Q: What does HSE06 on r2SCAN geometries give for an O atom (bonded to 1 Ga and 2 Zn; 3.58 Å from the defect) at interstitial H (charge +1; as a hydroxyl; nearest metals Zn at 2.3 Å, Zn at 2.5 Å, In at 2.5 Å, In at 2.6 Å and In at 2.8 Å) in amorphous InGaZnO4 (remark: such values missed their lab check; a learned potential made the glass)?
A: The nuclear quadrupole coupling constant C_Q of ¹⁷O is 4.75 MHz.

Task: estimate the CCSD(T)//ωB97X-D3(BJ) result for the gas-phase dissociative ionization e⁻ + Si(CF3)Cl → Si(CF3) + Cl⁺ + 2 e⁻ (remark: not checked against measurements).
Answer: reaction threshold energy from thermochemistry at 0 K 17.35 eV

Q: What does B2GP-PLYP-D3(BJ)//ωB97X-D3(BJ) give for the gas-phase ion-pair formation e⁻ + MgHEt → MgEt⁺ + H⁻ + e⁻ (remark: not checked against measurements)?
A: The reaction threshold energy from thermochemistry at 0 K is 8.70 eV.

Q: What does DFT-LDA give for layered hexagonal Al0.67Sc0.33N alloyed with Y (4.17% of the cation sublattice), flat layers imposed (stress-free, one quasi-random Al30Sc16Y2N48 cell) (remark: not checked against measurements)?
A: The energy relative to the wurtzite phase is 44.2 meV per formula unit.

Task: estimate the r2SCAN+rVV10 result for a slab model of the orthorhombic Pca21 Hf0.5Zr0.5O2 (101) surface (free-standing, 6 cation layers) (polar axis c, Hf and Zr in alternate planes, with 1 × (F⁻ added on the positive face and O replaced by F on the negative face) per 37 Å² cell) (remark: not checked against measurements; the k-mesh can miss a band edge).
Answer: E_vac − E_CBM(bulk) at the positive polar face 2.78 eV and electron affinity of the P− face measured from the bulk EC 3.10 eV

Task: estimate the r2SCAN meta-GGA result for the Si vacancy at the Si core of the Frank partial of vacancy type in silicon carbide (P6_3mc) (4H polytype, Burgers vector 1/4[0001], line along ⟨11-20⟩, fault plane (0001), lowest core structure found, one defect per 12.3 Å of line) (remark: a neighbour fills the vacancy at the core or in the bulk).
Answer: separation between the most favourable binding site and the centre of the dislocation core in charge state +1 0.8 Å

Task: estimate the ωB97M-V/SMD//B3LYP-D4 result for Int2 (Ge(OH)3-OGeH3 + H3PO4, Ge–O cleavage, GeO2 cluster model, aq.) (3 further explicit waters, etchant at 1 mol/L, associative path; at this point: adduct).
Answer: Wiberg index of the scissile Ge–O bond to the leaving group 0.40, q_IAO(central Ge) 1.74 e and intrinsic atomic orbital (IAO) charge of the departing oxygen -0.78 e

Task: estimate the r2SCAN meta-GGA result for a Ga atom (bonded to 4 O; 3.07 Å from the defect) at an O vacancy holding one H (charge +1; as H on metal; the missing O was bonded to 2 Ga and 2 Zn; nearest metals Zn at 1.6 Å, Zn at 1.9 Å, Ga at 3.1 Å, Zn at 3.1 Å and Ga at 3.2 Å) in amorphous Ga-Zn mixed oxide with a molar Ga-to-Zn ratio of 1:1 (remark: such values missed their lab check; a learned potential made the glass; includes a lasting rearrangement of the glass).
Answer: ⁷¹Ga quadrupolar coupling constant C_Q -25.0 MHz and electric-field-gradient (EFG) asymmetry η 0.15

Task: estimate the LAK on r2SCAN geometries result for an H atom (neighbours Ga at 1.66 Å (which has 3 O), In at 2.08 Å (5 O); nearest O at 2.67 and 2.81 Å) at an O vacancy holding one H (charge -1; as H on metal; the missing O was bonded to 1 In and 2 Ga; nearest metals Ga at 1.9 Å, Ga at 2.1 Å, In at 2.2 Å, In at 3.5 Å and Ga at 3.7 Å) in amorphous In-Ga mixed oxide with a molar In-to-Ga ratio of 1:1 (remark: such values missed their lab check, which had only other elements; a learned potential made the glass; metals trap two of the electrons, and in HSE06 such forms are almost never as stable as charge +1).
Answer: ²H quadrupole coupling constant C_Q 0.074 MHz and electric-field-gradient (EFG) asymmetry η 0.12

Q: What does r2SCAN-D4//PBE0-D3(BJ) give for the gas-phase reaction SiI3OH → SiI2O + HI (remark: the same calculation in ωB97M-V missed its lab check on main-group barriers; the saddle lies below the separated products)?
A: The transition-state enthalpy relative to reactants at 298 K, one step is 212.9 kJ mol⁻¹.

Task: estimate the DFT (PBEsol) result for Ti2Ga3 (P4/m) (r2SCAN structure).
Answer: vF (Fermi-surface average) 3.76 ×10⁵ m/s

Q: What does scalar-relativistic PBE0 give for the S–Ag pair (neutral atoms, isolated) (lowest electronic state found, relative to the separate atoms) (remark: not checked against measurements)?
A: The energy relative to the separated atoms at R = 0.6 Å is 793.0 eV, the energy relative to the separated atoms at R = 0.7 Å is 482.9 eV, the energy relative to the separated atoms at R = 0.8 Å is 289.9 eV, the energy relative to the separated atoms at R = 0.9 Å is 173.6 eV, the energy relative to the separated atoms at R = 1 Å is 106.2 eV and the energy relative to the separated atoms at R = 1.1 Å is 66.34 eV.

Task: estimate the HSE06 on r2SCAN+rVV10 geometries result for ZrO2 (tetragonal, P42/nmc) with [Si] = 12.5% of cation sites and the dopants filling consecutive cation planes normal to the FE-phase a axis one by one (stress-free, Zr28Si4O64 cell) (remark: not checked against measurements; the tetragonal cell is distorted, and is tetragonal only on average).
Answer: calculated band-gap energy (counting any defect levels) 5.53 eV

Q: What does PBEsol ΔSCF on r2SCAN geometries give for Sn on Ga's site next to interstitial O in β-Ga2O3 (C2/m) (charge -1, on the O site with 3 Ga at 1.84 to 1.94 Å and the Ga site with 6 O at 1.94 to 2.07 Å, atom: Sn with 7 O at 2.06 to 2.21 Å, part of the defect) (remark: such values missed their lab check, which had only other elements)?
A: The Sn 3d core-level shift with respect to Sn_Ga in the +1 charge state is -0.95 eV.

Q: What does LAK on r2SCAN geometries give for an O atom (bonded to 1 In, 1 Ga and 1 Zn at 1.80 to 2.11 Å) in amorphous In-Ga-Zn oxide (In:Ga:Zn = 2:2:1) (defect-free, quenched sample 2) (remark: such values missed their lab check; a learned potential made the glass)?
A: The nuclear quadrupole coupling constant C_Q of ¹⁷O is 5.57 MHz.

Task: estimate the optB88-vdW//r2SCAN+rVV10 result for the reaction C6H11* + H2 → C6H12 + H* at a full inhibitor layer of 3-hexyne (bound by hexyne + H* → C6H11*; 2.5 per nm²) on a-HfO2 with a surface OH coverage of 6.7 per nm² (1.19 nm² cell) (remark: r2SCAN+rVV10 missed its lab check on layers' densities and losses; one patch of a glass that a learned potential made).
Answer: reaction energy from the separated reactants to the separated products -0.03 eV

Q: What does ωB97M-V//ωB97X-D3(BJ) give for the reaction SnCl2(C2H4)⁺(g) → SnCl2(g) + C2H4⁺(g) (remark: not checked against measurements)?
A: The ΔE_diss(0 K) is 1.62 eV.

Task: estimate the B2GP-PLYP-D3(BJ)//ωB97X-D3(BJ) result for the reaction ClOF(g) + e⁻ → ClO⁺(g) + F⁻(g) + e⁻ (remark: not checked against measurements).
Answer: reaction threshold energy from thermochemistry at 0 K 8.89 eV

Q: What does rev-vdW-DF2//r2SCAN+rVV10 give for a neutral N atom on C's site in 4H-SiC (000-1) surface with all dangling bonds capped by H (0.98 nm² cell) (remark: r2SCAN+rVV10 missed its lab check; its electronic state is in doubt)?
A: The segregation energy from the fifth atomic layer to the top atomic layer (negative if favourable) is 0.60 eV.

Task: estimate the rev-vdW-DF2 result for SiF adlayer on the Mo(321) surface (1.11 nm² cell).
Answer: work function of the adsorbate-covered surface at 0.9 per nm² 4.77 eV, mean net charge per adsorbate from Bader analysis, coverage 0.9 per nm² -0.42 e, work function of the adsorbate-covered surface at 3.6 per nm² 5.66 eV, mean net charge per adsorbate from Bader analysis, coverage 3.6 per nm² -0.37 e, work function of the adsorbate-covered surface at 5.4 per nm² 6.05 eV and mean net charge per adsorbate from Bader analysis, coverage 5.4 per nm² -0.30 e

Q: What does HSE06-D3(BJ)//r2SCAN+rVV10 give for the reaction Co* + 2 Cl* + 2 Hacac(g) → Co vacancy + Co(acac)2(g) + 2 HCl(g) at a top Co atom (originally bonded to 5 Cl) on (10-14) CoCl2 surface (1.49 nm² cell) (remark: r2SCAN+rVV10 missed its lab check on which materials etch; another spin state is close in energy)?
A: The overall reaction energy per atom removed is 2.57 eV.

Q: What does ωB97M-V/SMD//B3LYP-D4 give for the intermediate that forms as HCl cleaves the Zr–O bond of an aqueous Zr(OH)2F-OZr(OH)3 cluster representing ZrO2 (3 further explicit waters, etchant at 1 mol/L, its parts already together, a path on which the metal first binds the new group; at this point: with the bond whole and a new group other than water on the metal)?
A: The Wiberg index of the scissile Zr–O bond to the leaving group is 0.44, the q_IAO(central Zr) is 1.68 e, the intrinsic atomic orbital (IAO) charge of the departing oxygen is -0.83 e and the Wiberg index of the Zr–Cl bond just formed is 0.58.

Task: estimate the r2SCAN meta-GGA result for an O atom (bonded to 3 In and 1 Zn; 3.33 Å from the defect) at interstitial H (charge -1; as a hydroxyl; nearest metals In at 2.6 Å, In at 2.6 Å, Ga at 2.7 Å, Zn at 2.8 Å and In at 3.1 Å) in amorphous In-Ga-Zn oxide (In:Ga:Zn = 3:1:2) (remark: not checked against measurements; a learned potential made the glass; it may ionize in a larger cell; metals trap two of the electrons, and in HSE06 such forms are almost never as stable as charge +1; without the cell's charged background, about 0.2 eV higher per unit of positive charge; with the core hole its sign may differ).
Answer: initial-state O 1s core-level binding energy shift relative to the O average in the defect-free film 0.41 eV and initial-state O 1s core-level shift (CLS) from the same atom's binding energy in the pristine structure 0.18 eV

Task: estimate the HSE06 hybrid DFT result for polar orthorhombic (Pca21) ZrO2 with Sr on 6.25% of the cation sites and compensating vacancies on 3.12% of the O sites (stress-free, one quasi-random Zr30Sr2O62 cell, single domain, axis 1 the long one and 3 along the polarization as counted from fluorite) (remark: not checked against measurements).
Answer: elastic tensor component C11 316 GPa, elastic tensor component C22 348 GPa, elastic tensor component C33 357 GPa, elastic tensor component C23 115 GPa, elastic tensor component C13 97 GPa and elastic tensor component C12 122 GPa

Task: estimate the binary-encounter-Bethe (BEB) theory on Hartree-Fock orbitals with an ωB97M-V threshold result for gaseous RhHF2 (name: difluorohydridorhodium) (remark: not checked against measurements; Hartree-Fock's electronic state may differ from DFT's).
Answer: maximum total electron ionization cross section σ_max 6.54 Å² and electron kinetic energy at the ionisation cross-section peak (E_peak) 109 eV

Q: What does B2GP-PLYP-D3(BJ)//ωB97X-D3(BJ) give for gaseous ReMe4⁻ (singlet, anion of: tetramethylrhenium)?
A: The electronic energy of the triplet state with respect to the singlet state is 0.38 eV.

Task: estimate the RPBE//rev-vdW-DF2 result for the NH3 adsorbate on the Si termination of hexagonal MoSi2(10-11) (remark: the same calculation in rev-vdW-DF2 missed its lab check).
Answer: surface binding energy of the adsorbate, Eb (negative if bound) -0.49 eV

Q: What does r2SCAN+rVV10 give for one triplet O2 molecule in fluorosilicate glass (SiOF) with 7 atomic percent fluorine (model composition Si36F8O68) (remark: not checked against measurements; the glass is a bond-switching model; the search can miss sites where the gas takes an electron or reacts)?
A: The binding energy at the deepest site in the host (free gas as zero, negative if bound, median across 5 cells) is -0.31 eV and the incorporation energy with zero-point correction at the most stable site (from the free gas, negative if exothermic, median over 5 cells) is -0.29 eV.

Q: What does ωB97M-V/SMD//B3LYP-D4 with no outer waters give for the aqueous conversion of [La(H2O)9]³⁺ (tricapped trigonal prismatic, singlet) to [La(H2O)10]³⁺ (bicapped square antiprismatic, singlet) (balanced by liquid water) (remark: not checked against measurements)?
A: The standard-state Gibbs free energy change (25 °C) is 26.3 kJ mol⁻¹.

Task: estimate the RPBE//rev-vdW-DF2 result for H* on EtCp-precovered Ru(0001) (2.5 EtCp/nm²) (1.59 nm² cell) (remark: the same calculation in rev-vdW-DF2 missed its lab check on clean surfaces).
Answer: formation energy relative to H2(g) -0.32 eV

Q: What does ωB97M-V/SMD//B3LYP-D4 give for the second transition state in the aqueous cleavage of the Si-N bond of Si(OH)3-N(SiH3)2 (a cluster model of silicon nitride) by HO2⁻ (keeping its O-O bond) (3 further explicit waters, etchant at 1 mol/L, associative path; at this point: H transfer)?
A: The Wiberg index of the scissile Si–N bond to the leaving group is 0.42, the q_IAO(central Si) is 1.82 e and the intrinsic atomic orbital (IAO) charge of the departing nitrogen is -1.22 e.

Q: What does PW6B95-D3(BJ)//ωB97X-D3(BJ) give for GeCl4 + HCOOH → GeCl3OCHO + HCl (gas-phase protonolysis)?
A: The ΔHr(T = 298 K) is 35.3 kJ mol⁻¹.